DFT results

With DFT (PBEsol), we obtain for cubic Cs3SO4Br (space group P-43m, No. 215) a lowest optical phonon frequency at Γ (imaginary shown as negative) of -44.25 cm-1, a mean clamped-ion dielectric constant of 2.401, a n_avg (long-wavelength limit, mean over directions) of 1.550 and a linear birefringence (e-ray index minus o-ray index) of 0.000.
With DFT-LDA, we obtain for tetragonal U2PN2 (space group I4/mmm, No. 139) (remark: doubtful) a lowest optical phonon frequency at Γ (imaginary shown as negative) of 86.87 cm-1.
With PET-OMAD-S (machine-learned potential), we obtain for GaAl4P4Sb (space group R3m) a lowest optical phonon frequency at Γ (imaginary shown as negative) of 41.69 cm-1.
Calculations on PdAuAg2Sn6 (space group P2) with PET-OMat-S (machine-learned potential) (remark: doubtful: it relaxed to a cell whose proportions differ from the given one's by over 8%) yield a lowest optical phonon frequency at Γ (imaginary shown as negative) of 21.90 cm-1.
Calculations on tetragonal VAu (space group P4/mmm, No. 123) with PET-OMat-S (machine-learned potential) (remark: not the ground state) yield a lowest optical phonon frequency at Γ (imaginary shown as negative) of 141.3 cm-1.
Calculations on tetragonal WNi2 (space group I4/mmm, No. 139) with PET-OMat-S (machine-learned potential) yield a lowest optical phonon frequency at Γ (imaginary shown as negative) of 167.1 cm-1.
Calculations on Mo3Pd2 (space group I4/mmm) with PET-OMAD-S (machine-learned potential) yield a lowest optical phonon frequency at Γ (imaginary shown as negative) of 54.38 cm-1.
With rVV10, we obtain for orthorhombic C6H3I3 (space group P212121, No. 19) (at p = 1.5 GPa) a lowest optical phonon frequency at Γ (imaginary shown as negative) of 25.96 cm-1.
With rVV10, we obtain for triclinic C3H5NO2 (space group P-1, No. 2) a lowest optical phonon frequency at Γ (imaginary shown as negative) of 71.92 cm-1.
With optB88-vdW, we obtain for trigonal Pt2TeSe6 (space group P-31m, No. 162) (remark: doubtful: it relaxed to a cell whose proportions differ from the given one's by over 8%) a lowest optical phonon frequency at Γ (imaginary shown as negative) of 31.96 cm-1.
With DFT (PBEsol), we obtain for tetragonal Na2TcFCl5 (space group I4mm, No. 107) a lowest optical phonon frequency at Γ (imaginary shown as negative) of -67.84 cm-1.
With r2SCAN meta-GGA, we obtain for α-titanium (space group P63/mmc, No. 194) a lowest optical phonon frequency at Γ (imaginary shown as negative) of 146.4 cm-1.